{"compound": "Ca2AlNO2", "space_group": "Cmc2_1, #36", "method": "r2SCAN+D3(BJ)", "energy of formation [eV/atom]": -2.54}
{"compound": "β-magnesium silver antimonide", "method": "WC", "energy of formation [eV/atom]": -0.23}
{"compound": "lithium metaniobate", "space_group": "P4mm, #99", "lab value": "LiNbO3 (R3c): formation enthalpy = -1338 kJ/mol, or -2.774 eV/atom", "method": "LDA", "remark": "doubtful: it includes the strain energy of another functional's geometry", "energy of formation [eV/atom]": -2.82}
{"compound": "CaBa4Se3S2", "space_group": "Cm", "method": "PBEsol", "energy of formation [eV/atom]": -2.07}
{"compound": "Ti7GaN2", "space_group": "Fm-3m, #225", "method": "MS1", "energy of formation [eV/atom]": -0.89}
{"compound": "Cu3VO3Te", "space_group": "R3m, #160", "method": "PBEsol", "energy of formation [eV/atom]": -0.89}
{"compound": "Cs2KRbAu4Se4", "space_group": "Imm2, #44", "method": "r2SCAN", "energy of formation [eV/atom]": -0.87}
{"compound": "Ni7Ge", "space_group": "Fm-3m", "method": "PBEsol", "energy of formation [eV/atom]": -0.15}